Relaxed structures from a DFT study of the aqueous cleavage of the Si-Si bond of SiF3-SiH2OH (a cluster model of silicon) by F⁻; 3 further explicit waters

They can include metastable forms and fragments. Learned potentials proposed many of the starting structures.

The reactants' complex (4 F, 9 H, 4 O and 2 Si atoms, charge -1, singlet), relaxed in B3LYP-D4 in a continuum of water:
19
pbc="F F F"
O 1.695 -0.609 0.323
Si 1.866 1.022 0.262
Si 0.524 1.957 -1.418
F -0.296 0.97 -2.399
F 1.542 2.626 -2.503
F -0.398 3.237 -1.093
F -0.674 -1.523 0.574
O -1.086 -1.95 -2.024
O -1.446 -2.363 2.947
O -1.204 0.985 0.128
H 0.782 -1.01 0.451
H 3.285 1.291 -0.068
H 1.515 1.706 1.533
H -0.891 -1.068 -2.376
H -0.952 -1.847 -1.051
H -0.686 -2.823 3.332
H -1.135 -2.065 2.054
H -1.113 0.021 0.353
H -1.329 1.442 0.974

The products' complex (4 F, 9 H, 4 O and 2 Si atoms, charge -1, singlet), relaxed in B3LYP-D4 in a continuum of water:
19
pbc="F F F"
O 1.415 0.506 0.773
Si 2.326 1.393 -0.286
Si -0.487 -1.529 -1.801
F 1.168 -1.268 -2.042
F -0.816 -0.32 -2.861
F -2.153 -1.793 -1.615
F -0.332 -3.034 -2.432
O -0.606 1.318 2.489
O -2.236 -0.728 1.609
O -0.285 -1.247 -0.18
H 0.826 -0.21 0.39
H 3.451 0.599 -0.84
H 2.871 2.531 0.492
H -3.05 -0.366 1.227
H -0.918 2.201 2.241
H -1.745 0.055 1.962
H 1.502 1.91 -1.408
H 0.163 1.143 1.896
H -1.095 -1.162 0.387

An intermediate (4 F, 9 H, 4 O and 2 Si atoms, charge -1, singlet), relaxed in B3LYP-D4 in a continuum of water:
19
pbc="F F F"
O -1.038 1.977 -0.189
Si -1.721 0.68 -0.969
Si -0.235 -0.998 -1.666
F 0.436 -2.072 -0.596
F -1.577 -2.046 -1.879
F 0.23 -1.293 -3.216
F 1.161 0.016 -1.484
O 0.417 1.21 1.951
O 2.787 0.801 0.557
O -0.354 -1.474 2.107
H -0.497 1.751 0.618
H -2.425 1.241 -2.154
H -2.759 0.053 -0.1
H 1.314 1.128 1.551
H 0.125 0.277 2.072
H 2.276 0.522 -0.232
H 3.245 1.611 0.286
H -0.067 -1.826 1.245
H -1.32 -1.558 2.095

An intermediate (4 F, 9 H, 4 O and 2 Si atoms, charge -1, singlet), relaxed in B3LYP-D4 in a continuum of water:
19
pbc="F F F"
O 0.817 0.866 1.147
Si 2.422 -0.094 1.157
Si -1.963 -0.415 -1.056
F -2.009 1.261 -0.72
F -3.597 -0.422 -1.088
F -1.945 -2.06 -1.439
F -1.189 -0.08 -2.458
O 0.203 2.868 -0.397
O 0.387 -2.823 0.99
O -1.127 -0.661 0.358
H 0.017 0.3 0.892
H 3.114 0.841 2.135
H 2.993 0.56 -0.096
H 1.168 -2.219 1.097
H 0.735 2.92 -1.207
H 0.624 -3.397 0.244
H 0.724 1.706 0.589
H -0.624 2.412 -0.661
H -0.75 -1.565 0.512

An intermediate (4 F, 9 H, 4 O and 2 Si atoms, charge -1, singlet), relaxed in B3LYP-D4 in a continuum of water:
19
pbc="F F F"
O -2.055 -0.34 1.431
Si -1.553 1.249 1.331
Si -0.008 1.686 -0.384
F -0.62 0.363 -1.34
F 0.593 3.044 0.507
F -0.35 2.696 -1.645
F 0.041 -2.005 1.851
O 1.52 0.972 -0.431
O 0.037 -2.16 -2.092
O 1.588 -1.691 0.073
H 1.123 -2.016 -0.742
H -2.803 2.035 1.13
H -0.987 1.666 2.647
H 0.741 -1.868 1.061
H 2.203 1.484 0.029
H 1.652 -0.71 -0.078
H -0.263 -1.234 -1.97
H -1.341 -1 1.574
H 0.482 -2.171 -2.954

An intermediate (4 F, 9 H, 4 O and 2 Si atoms, charge -1, singlet), relaxed in B3LYP-D4 in a continuum of water:
19
pbc="F F F"
O 0.744 1.605 0.152
Si -0.805 1.388 0.731
Si -1.521 -0.842 0.902
F -2.397 -1.621 -0.246
F -1.195 -1.725 2.246
F -2.965 -0.254 1.612
F 0.231 -1.454 -2.232
O -0.038 -1.605 0.114
O 2.255 -0.542 1.051
O 1.051 1.002 -2.423
H 1.904 0.351 0.833
H -1.773 2.138 -0.119
H -0.815 1.999 2.085
H 2.382 -0.54 2.013
H 0.076 -1.542 -0.994
H 0.435 1.495 -2.986
H 0.833 -1.339 0.516
H 0.877 1.425 -0.825
H 0.721 0.059 -2.429

An intermediate (4 F, 9 H, 4 O and 2 Si atoms, charge -1, singlet), relaxed in B3LYP-D4 in a continuum of water:
19
pbc="F F F"
O 0.846 1.739 0.152
Si -0.574 1.204 0.912
Si -1.449 -0.865 0.128
F -1.868 -2.46 -0.244
F -2.28 -1.025 1.619
F -2.792 -0.223 -0.672
F -0.486 -0.844 -1.324
O 0.164 -1.798 1.032
O 2.432 -0.48 0.544
O 0.583 1.306 -2.545
H 2.039 0.415 0.4
H -1.583 2.309 0.818
H -0.168 1.168 2.349
H 3.002 -0.388 1.323
H 0.237 -2.725 0.753
H -0.095 1.831 -2.995
H 1.058 -1.379 0.858
H 0.806 1.736 -0.835
H 0.129 0.478 -2.276
